We ran r²SCAN on Cd1 O1 in Pm-3n, cubic and found that its principal EFG component V_zz at the Cd site is -9.84 ×10²¹ V/m², its η_Q(Cd) is 0.00, its principal EFG component V_zz at the O site is 2.29 ×10²¹ V/m², its η_Q(O) is 0.00, its abs(C_Q) for O is 1.42 MHz and its maximum oxygen nuclear quadrupole resonance (NQR) frequency is 0.425 MHz.
We ran r²SCAN on Ir1 Ni2 Sc8 in C2/m, monoclinic and found that its principal EFG component V_zz at the Ni site is -2.72 ×10²¹ V/m², its η_Q(Ni) is 0.72, its abs(C_Q) for Ni is 10.7 MHz and its maximum nickel nuclear quadrupole resonance (NQR) frequency is 5.78 MHz.
We ran r²SCAN on Mg3 S1 Se2 in Immm, orthorhombic and found that its principal EFG component V_zz at the Se site is -1.29 ×10²¹ V/m², its η_Q(Se) is 0.32, its principal EFG component V_zz at the S site is 1.05 ×10²¹ V/m², its η_Q(S) is 0.28, its abs(C_Q) for S is 1.76 MHz and its maximum sulfur nuclear quadrupole resonance (NQR) frequency is 0.890 MHz.
We ran r²SCAN on O7 P2 Ra1 Zn1 in P-1, triclinic and found that its principal EFG component V_zz at the Ra site is -15.5 ×10²¹ V/m², its η_Q(Ra) is 0.58, its principal EFG component V_zz at the Zn site is -5.64 ×10²¹ V/m², its η_Q(Zn) is 0.99, its abs(C_Q) for Zn is 16.6 MHz and its maximum zinc nuclear quadrupole resonance (NQR) frequency is 4.41 MHz.